First-principles data

1. RbSiH3 [P21/m], (110) surface, 14.0 Å film: PBEsol conduction band minimum below the vacuum level 1.92 eV
2. CdLiRbS$_2$ [C2/m], (010) surface plane, 4.2 Å slab: r²SCAN surface energy per unit area 0.40 J m-2
3. CaNiSb2 [P4/nmm], (100) surface, 4.3 Å film: PBEsol surface energy per unit area 0.70 J m-2
4. TiFe$_4$Si$_3$ [P4/mmm], neutral Si-on-Ti antisite defect (Si$_{\mathrm{Ti}}$), 32 atoms per supercell: B1WC calculated max. energy gap near E$_F$ 0.771 eV, calculated HOMO-LUMO energy gap ΔE$_{HL}$ 0.771 eV
5. Cu$_7$Ni$_5$ [P3m1], Mn incorporated on the Cu sublattice (Mn$_{\mathrm{Cu}}$) (site 6 of 7), 14.3% Mn-doped: PBEsol+DMFT maximum PM-phase persistent d-shell moment 3.150 μ_B, largest instantaneous d-shell magnetic moment 3.407 μ_B
6. TaKO$_3$ [R$\bar{3}$], (11$\bar{2}$0) surface plane, 10.9 Å slab: PBEsol conduction band minimum below the vacuum level 2.11 eV
7. Na$_2$FrAsS$_4$ [I$\bar{4}$2m], (100) surface plane, 14.4 Å slab: PBEsol calculated bandgap energy 1.88 eV
8. Ga$_2$In$_5$As$_7$ [Cm], Cd incorporated on the In sublattice (Cd$_{\mathrm{In}}$) (site 4 of 5), 1 out of 15: PET-OMat-S (machine-learned potential) substitutional energy 0.63 eV